Simulation summary

Cu1 Ge1 Sc1 in P-62m, no. 189; r2SCAN; magnetic moment per atom: 0.00 Bohr magnetons per atom
Ba1 S4 Se1 Sn1 Sr3 in P1, no. 1; r2SCAN+rVV10; magnetic moment per atom: 0.00 Bohr magnetons per atom
beryllium tungstate in I-4, no. 82; r2SCAN+rVV10; magnetic moment per atom: 0.00 Bohr magnetons per atom
Ac1 Bi2 Mg2 in P-3m1, no. 164; r2SCAN+rVV10; magnetic moment per atom: 0.00 Bohr magnetons per atom
AlS in P-3m1; r2SCAN; magnetic moment per atom: 0.00 Bohr magnetons per atom
ordered Sn0.5Ge0.5F3 in R-3, no. 148; r2SCAN+rVV10; magnetic moment per atom: 0.00 Bohr magnetons per atom
H6 Ir1 Y1 in P3_221, no. 154; r2SCAN; magnetic moment per atom: 0.00 Bohr magnetons per atom
In1 P1 Si2 in Pnnm, no. 58; r2SCAN+rVV10; magnetic moment per atom: 0.00 Bohr magnetons per atom
Hg2 Se4 Sn1 in I-4, no. 82; r2SCAN+rVV10; magnetic moment per atom: 0.00 Bohr magnetons per atom
Bi1 Pb1 Te4 in R-3m, no. 166; r2SCANh; magnetic moment per atom: 0.00 Bohr magnetons per atom
hexagonal osmium diboride; r2SCAN; magnetic moment per atom: 0.00 Bohr magnetons per atom
C1 Cl6 F1 Ga1 in P-1, no. 2; r2SCAN+rVV10; magnetic moment per atom: 0.00 Bohr magnetons per atom
Pt1 Ti1 V2 in P4_2/mmc, no. 131; r2SCAN; magnetic moment per atom: 0.00 Bohr magnetons per atom
Dy1 Mn2 O8 Sr3 in Amm2, no. 38; r2SCAN (remark: 4f moments left out; the magnetic order is undecided); magnetic moment per atom: 0.50 Bohr magnetons per atom
O9 Rb4 Re2 in C2/c, no. 15; r2SCAN0; magnetic moment per atom: 0.00 Bohr magnetons per atom
Fe3 K1 Nb1 O12 Ti3 in R3, no. 146; r2SCAN+U (remark: the magnetic order is undecided); magnetic moment per atom: 0.60 Bohr magnetons per atom
trifluoroamine oxide in P6_3mc, no. 186; r2SCAN+rVV10; magnetic moment per atom: 0.00 Bohr magnetons per atom
NiCu3Zn2 in P4/mmm; revTPSS; magnetic moment per atom: 0.00 Bohr magnetons per atom
C5 Ti4 V1 in C2/m, no. 12; r2SCAN; magnetic moment per atom: 0.00 Bohr magnetons per atom
As1 Bi1 Hf4 Sb2 Ta8 in Pmm2, no. 25; PBEsol; magnetic moment per atom: 0.00 Bohr magnetons per atom
Al1 In2 O2 in P-3m1, no. 164; r2SCAN; magnetic moment per atom: 0.00 Bohr magnetons per atom
K3In3Si20 in Pm-3n; r2SCAN; magnetic moment per atom: 0.00 Bohr magnetons per atom
Be1 Co1 Fe1 in I4mm, no. 107; r2SCAN; magnetic moment per atom: 1.45 Bohr magnetons per atom
LiCuGe2Te3 in Cm; HSE06; magnetic moment per atom: 0.00 Bohr magnetons per atom